{"formula": "CoS4Ti2", "sg": "C2/m", "xc": "DFT-r2SCAN", "Ti quadrupolar coupling constant C_Q (absolute value) [MHz]": 14.6, "position of the highest-frequency peak in the titanium NQR spectrum [MHz]": 3.12}
{"formula": "Ag3BaZn2", "sg": "Cmcm", "xc": "DFT-r2SCAN", "Zn quadrupolar coupling constant C_Q (absolute value) [MHz]": 3.83, "position of the highest-frequency peak in the zinc NQR spectrum [MHz]": 1.05}